DFT results

Task: estimate the PET-OMat-S (machine-learned potential) result for Mg3HgS4 (space group No. 156).
Answer: elastic constant C44 17.66 GPa, Poisson's ratio (Hill average) 0.347, longitudinal speed of sound in a polycrystal 4.742 km/s, transverse speed of sound in a polycrystal 2.297 km/s and elastic Debye temperature 266.3 K

Q: What does DFT-PBEsol give for SrRuO2S (space group No. 123) (remark: doubtful)?
A: The net moment is 0.08 μB per atom.

Q: What does DFT-PBE give for WSiC2 (space group P63mc) (+3% biaxial strain in the (0001) plane, other dimensions held)?
A: The mean distance to the nearest neighbour is 1.983 Å, the shortest distance from W to its first shell of neighbours is 2.068 Å and the longest distance from W to its first shell of neighbours is 2.141 Å.

Task: estimate the optB86b-vdW result for FeCo3 (space group Pmm2) (-1% biaxial strain in the (010) plane).
Answer: density of states within about 0.2 eV of the Fermi level 1.149 states/eV per atom, mean Fermi velocity 2.166 10⁵ m/s, spin polarisation near the Fermi level -61.21 % and largest spin moment on one atom 2.413 μB